Calculated properties

## V_O near the SiO2/Si(110) interface, 0.1 Å into the Si from interface 1, total charge 0, reaction: Si-Si + H2 → Si-H + H-Si
r²SCAN + harmonic transition-state theory results
remark: one path at one site in one model; only H's modes are counted; no tunnelling; not checked against measurements
forward H/D kinetic isotope effect at 125 °C: 1.9
forward H/D kinetic isotope effect at 400 °C: 2.0
reverse H/D kinetic isotope effect at 125 °C: 2.2
reverse H/D kinetic isotope effect at 400 °C: 1.8